Calculations on a (111) film of Ni (about 10 Å thick, with cobalt in place of the outermost nickel) with PBE yield a net magnetic moment of 1.07 μB per atom. With r2SCAN, we obtain for a sheet of Ga2NiS4 (P-3m1) (number of layers: 2) (remark: not the ground state) a net magnetic moment of 0.29 μB per atom. Calculations on ordered FeSe0.5Te0.5 (P-6m2) with WC yield a net magnetic moment of 1.26 μB per atom. With LDA, we obtain for the (110) surface of TiReFeCo (P4mm) (4.2 Å film) (remark: doubtful) a net magnetic moment of 0.59 μB per atom. Calculations on Co4Fe8Ni3Pd (Pmm2) with PBEsol yield a net magnetic moment of 1.77 μB per atom. Calculations on a sheet of CdI2-type FeI2 (number of layers: 2) with LDA yield a net magnetic moment of 1.33 μB per atom. With PBEsol, we obtain for a (100) film of Fe2Ni3 (roughly 7 Å in thickness, a {211} face of the cubic parent, outermost iron substituted with manganese) a net magnetic moment of 1.67 μB per atom. With PBEsol, we obtain for a (11-20) slab of CoRh (P-6m2) (5.2 Å thick) a net magnetic moment of 1.42 μB per atom. Calculations on the (101) surface of Co2B (I4/mcm) (4.8 Å film) with PBE yield a net magnetic moment of 0.70 μB per atom. Calculations on a (110) slab of L10 FeNi (P4/mmm) (5.2 Å thick) with r2SCAN yield a net magnetic moment of 1.87 μB per atom. Calculations on AgCrSTe (Cm) with rSCAN yield a net magnetic moment of 0.76 μB per atom. Calculations on a (110) slab of Co2PdPt (Pmmm) (8.7 Å thick) with r2SCAN+rVV10 yield a net magnetic moment of 1.23 μB per atom.